Computed values

Within DFT-LDA, wurtzite GaN with 12.5% Li and 12.5% Nb on the cation sublattice (fully relaxed, one Ga36Li6Nb6N48 SQS, lowest unconstrained polarization switching pathway found for 48 f.u.) (remark: not checked against measurements; the saddle is unconfirmed) is found to have a switching barrier of 68.9 meV per formula unit.
polar orthorhombic ZrO2 (space group 29) with cation-site Mg at 3.12% and compensating O vacancies on 1.56% of the O sublattice (biaxially strained (+1%) (001) film, single Zr31MgO63 SQS, coherent polarization reversal, O-crossing path through Pbcm (cation planes traversed)) was studied in r2SCAN meta-GGA (remark: not checked against measurements), where its switching barrier equals 144.2 meV per formula unit, its energy of the reversed state relative to the start, with the dopants left in place equals 0.0 meV per formula unit and its spontaneous polarization (half the charge switched along c) equals 68.7 μC/cm².
Within DFT-LDA, cerium-doped Hf0.5Zr0.5O2 in the polar Pca2_1 phase, Ce on 6.25% of cation sites (zero stress, single Hf15Zr15Ce2O64 SQS, homogeneous polarization switching via the tetragonal phase) (remark: not checked against measurements) is found to have a switching barrier of 43.8 meV per formula unit, an energy of the reversed state relative to the start, with the dopants left in place of 2.9 meV per formula unit and a spontaneous polarization (half the charge switched along c) of 53.8 μC/cm².
Within DFT (PBEsol), germanium-doped Hf0.5Zr0.5O2 in the polar Pca2_1 phase, Ge on 6.25% of cation sites ((001) epitaxial film, 0% biaxial strain, alloy modeled by one Hf15Zr15Ge2O64 SQS, polarization reversal of 32 formula units along the lowest path found without constraints) (remark: not checked against measurements) is found to have a switching barrier of 20.4 meV per formula unit.
Within r2SCAN+rVV10, Lu-doped wurtzite Al0.67Sc0.33N with Lu on 12.5% of cation sites (fully relaxed, one Al26Sc16Lu6N48 SQS, lowest unconstrained polarization switching pathway found for 48 f.u.) (remark: not checked against measurements) is found to have a switching barrier of 51.5 meV per formula unit.
Within DFT-LDA, Sc-doped wurtzite AlN with Sc on 8.33% of cation sites ((0001) epitaxial film, biaxial strain of 0%, alloy modelled by one Al44Sc4N48 SQS, spatially uniform P reversal passing through hexagonal BN-like layers) (remark: not checked against measurements) is found to have a switching barrier of 343.2 meV per formula unit and an energy of the reversed state relative to the start, with the dopants left in place of 0.0 meV per formula unit.
Within r2SCAN meta-GGA, polar orthorhombic ZrO2 (space group 29) with cation-site Y at 6.25% and compensating O vacancies on 1.56% of the O sublattice (+1% biaxially strained (001) film, disorder represented by a single Zr30Y2O63 SQS, concerted polarization flip along the tetragonal pathway) (remark: not checked against measurements; the tetragonal structure is no minimum here, so the path may pass by others) is found to have a switching barrier of 33.6 meV per formula unit, an energy of the reversed state relative to the start, with the dopants left in place of 13.2 meV per formula unit and a spontaneous polarization (half the charge switched along c) of 42.6 μC/cm².
polar orthorhombic ZrO2 (space group 29) with cation-site Ba at 3.12% and compensating O vacancies on 1.56% of the O sublattice (biaxially strained (-3%) (001) film, single Zr31BaO63 SQS, coherent polarization reversal, O-crossing path through Pbcm (cation planes traversed)) was studied in DFT (PBEsol) (remark: not checked against measurements), where its switching barrier equals 94.5 meV per formula unit, its energy of the reversed state relative to the start, with the dopants left in place equals -0.1 meV per formula unit and its spontaneous polarization (half the charge switched along c) equals 60.6 μC/cm².
La-doped wurtzite AlN with La on 8.33% of cation sites ((0001) epitaxial film, biaxial strain of +1%, alloy modelled by one Al44La4N48 SQS, spatially uniform P reversal passing through hexagonal BN-like layers) was studied in DFT-LDA (remark: not checked against measurements), where its switching barrier equals 354.3 meV per formula unit, its energy of the reversed state relative to the start, with the dopants left in place equals 1.0 meV per formula unit and its spontaneous polarization (half the charge switched along c) equals 123.1 μC/cm².
La-doped wurtzite Al0.75Sc0.25N with La on 16.7% of cation sites ((0001) epitaxial film, biaxial strain of 0%, alloy modelled by one Al28Sc12La8N48 SQS, spatially uniform P reversal passing through hexagonal BN-like layers) was studied in r2SCAN meta-GGA (remark: not checked against measurements), where its switching barrier equals 307.0 meV per formula unit, its energy of the reversed state relative to the start, with the dopants left in place equals -7.8 meV per formula unit and its spontaneous polarization (half the charge switched along c) equals 104.0 μC/cm².
wurtzite GaN with Sc on 25% of the cation sites (stress-free, one quasi-random Ga36Sc12N48 cell, uniform polarization reversal through the layered hexagonal structure) was studied in HSE06 on r2SCAN+rVV10 geometries (remark: not checked against measurements), where its switching barrier equals 276.1 meV per formula unit.
Within DFT (PBEsol), polar orthorhombic (Pca21) Hf0.5Zr0.5O2 with Y on 6.25% of the cation sites, Ge on 3.12% of the cation sites and compensating vacancies on 1.56% of the O sites (stress-free, one quasi-random Zr15Hf14Y2GeO63 cell, lowest unconstrained path found for polarization reversal in 32 formula units) (remark: not checked against measurements) is found to have a switching barrier of 30.6 meV per formula unit.
polar orthorhombic HfO2 (space group 29) with cation-site B at 6.25% and compensating O vacancies on 1.56% of the O sublattice (no applied stress, one quasirandom Hf30B2O63 supercell, single-domain homogeneous reversal, Pbcm-mediated, O crossing from one side of the cation planes to the other) was studied in HSE06 on r2SCAN+rVV10 geometries (remark: not checked against measurements), where its switching barrier equals 247.6 meV per formula unit.
Within HSE06 on r2SCAN+rVV10 geometries, wurtzite AlN with Zn on 8.33% of the cation sites and Ta on 4.17% of the cation sites (stress-free, one quasi-random Al42Zn4Ta2N48 cell, uniform polarization reversal through the layered hexagonal structure) (remark: not checked against measurements) is found to have a switching barrier of 208.1 meV per formula unit.
Within HSE06 on r2SCAN+rVV10 geometries, polar orthorhombic ZrO2 (space group 29) with cation-site Gd at 6.25% and compensating O vacancies on 1.56% of the O sublattice (-2% biaxially strained (111) film, disorder represented by a single Zr30Gd2O63 SQS, concerted polarization flip along the tetragonal pathway) (remark: not checked against measurements; the polar phase is strongly distorted) is found to have a switching barrier of 29.2 meV per formula unit.
polar orthorhombic Hf0.5Zr0.5O2 (space group 29) with cation-site Bi at 12.5% and compensating O vacancies on 3.12% of the O sublattice (zero stress, single Hf14Zr14Bi4O62 SQS, homogeneous polarization switching via the tetragonal phase) was studied in DFT (PBEsol) (remark: not checked against measurements), where its switching barrier equals 48.9 meV per formula unit, its energy of the reversed state relative to the start, with the dopants left in place equals 27.9 meV per formula unit and its spontaneous polarization (half the charge switched along c) equals 41.0 μC/cm².